{"compound": "gaseous GeMeI", "system": "name: iodo(methyl)germanium", "method": "ωB97M-V//ωB97X-D3(BJ)", "I 5p character of the orbital vacated on vertical ionization [%]": 39, "Ge 4p character of the orbital vacated on vertical ionization [%]": 25, "Ge 4s character of the orbital vacated on vertical ionization [%]": 15, "C 2p character of the orbital vacated on vertical ionization [%]": 14, "root-mean-square radius of the orbital emptied on vertical ionisation [Å]": 2.1}
{"compound": "gaseous SiCl3I", "system": "name: trichloroiodosilane", "method": "ωB97M-V//ωB97X-D3(BJ)", "I 5p character of the orbital vacated on vertical ionization [%]": 90, "Cl 3p character of the orbital vacated on vertical ionization [%]": 9, "root-mean-square radius of the orbital emptied on vertical ionisation [Å]": 1.7}
{"compound": "gaseous SiHFBrI", "system": "name: bromofluoroiodosilane", "method": "ωB97M-V//ωB97X-D3(BJ)", "I 5p character of the orbital vacated on vertical ionization [%]": 86, "Br 4p character of the orbital vacated on vertical ionization [%]": 11, "root-mean-square radius of the orbital emptied on vertical ionisation [Å]": 1.9}